CaNbB4 (#191)
functional: r2SCAN
elastic constant C11: 507 GPa
elastic constant C12: 49.1 GPa
elastic constant C13: 65.5 GPa
elastic constant C33: 374 GPa
elastic constant C44: 167 GPa

Ca2Mg5Ag5 (Pmmm)
functional: r2SCAN
elastic constant C44: 19.5 GPa
elastic constant C55: 28.5 GPa
elastic constant C66: 24.8 GPa

SrCu2GeS4 (#5)
functional: r2SCAN
elastic constant C46: -3.3 GPa

Sr3Al4 (#71)
functional: r2SCAN
elastic constant C44: 23.1 GPa
elastic constant C55: 22.5 GPa
elastic constant C66: 26.2 GPa